At the PBEsol level, the (001) surface of CrIr2 in Cmcm (4.2 Å film) shows an E_vac − EF of 5.20 eV. According to r2SCAN, a (100) thin film of PdNb (about 9 Å thick (on the ordered crystal's own axes), with Ta for the outermost Nb) has an E_vac − EF of 4.57 eV. According to PBEsol, the SnCdEu (10-10) surface in P6_3mc, no. 186 (8.5 Å film) has an E_vac − EF of 4.33 eV. At the PBEsol level, the Rh2WMg (110) surface in P4/mmm, no. 123 (6.1 Å film) shows an E_vac − EF of 4.46 eV. According to r2SCAN, the Nb3AsP2 (100) surface in Fdd2, no. 43 (4.8 Å film) has an E_vac − EF of 4.52 eV. According to v2-sregTM, the TiNi (100) surface in Pnma, no. 62 (10.2 Å film) has an E_vac − EF of 3.36 eV. At the v2-sregTM level, the In3Pt2Ca3 (10-10) surface in P-62m, no. 189 (19.1 Å film) shows an E_vac − EF of 2.99 eV. According to r2SCAN, the (100) surface of URh2Ge2 in P4/nmm (4.1 Å film) (remark: not the ground state; doubtful) has an E_vac − EF of 3.74 eV. According to PBEsol, the AlCo2 (100) surface in Cmmm, no. 65 (4.0 Å film) has an E_vac − EF of 4.85 eV. According to PBEsol, a (001) thin film of Pt2Mo (about 12 Å thick) has an E_vac − EF of 5.57 eV. According to HSE12, a (110) thin film of NiCo2Ru2Si10 (about 9 Å thick (on the ordered crystal's own axes), with V for the outermost Co) (remark: doubtful: this k-mesh is coarse for a metal) has an E_vac − EF of 4.09 eV. At the HSE06 level, the IrRuMnNb (110) surface in F-43m, no. 216 (4.4 Å film) shows an E_vac − EF of 4.41 eV. According to SCAN+rVV10, the (100) surface of Mg5La2Sc in I4/mmm (12.5 Å film) (remark: doubtful: the cell's symmetry or starting geometry may have kept it from a lower structure) has an E_vac − EF of 3.46 eV. According to vdW-DF2, the GaMg (11-20) surface in P-6m2, no. 187 (7.9 Å film) has an E_vac − EF of 3.55 eV. At the PBEsol level, the Mo2W2Ta (0001) surface in R-3m, no. 166 (4.6 Å film) shows an E_vac − EF of 3.95 eV. At the r2SCAN level, the (010) surface of Ag5Cu in Amm2 (7.0 Å film) shows an E_vac − EF of 4.19 eV. At the HSEsol+SOC level, a (100) thin film of TiHf4C5 (about 7 Å thick ({310} on the underlying cubic axes), with Si for the outermost C) shows an E_vac − EF of 3.82 eV. According to PBEsol, the RhNaS2 (11-20) surface in P-3m1, no. 164 (5.4 Å film) has an E_vac − EF of 4.50 eV. According to r2SCAN, a (11-20) thin film of FePtO2 (about 8 Å thick (on the ordered crystal's own axes), with Cr for the outermost Fe) (remark: doubtful) has an E_vac − EF of 4.15 eV. At the r2SCAN level, the PtZrSi2 (001) surface in Cmcm, no. 63 (7.8 Å film) shows an E_vac − EF of 4.45 eV. According to r2SCAN, the Pt2ZrSr (110) surface in P4/mmm, no. 123 (9.6 Å film) has an E_vac − EF of 2.95 eV. At the SG4 level, a neutral Nb-on-Zr antisite defect in a sheet of NbZrHfS6 (36-atom cell) shows an E_vac − EF of 5.47 eV. According to r2SCAN, the (010) surface of Ti2Ta4Nb in P-1 (12.2 Å film) has an E_vac − EF of 4.04 eV. At the r2SCAN level, the GaBa (11-20) surface in P6_3/mmc, no. 194 (16.8 Å film) shows an E_vac − EF of 2.70 eV.